Calculated properties

When the point defect Bi_Cu in SrCu2O3 (#65) (1 in 12) is calculated with PBEsol, the average DOS within approximately ±0.4 eV of the Fermi level is 0.296 states/eV per atom.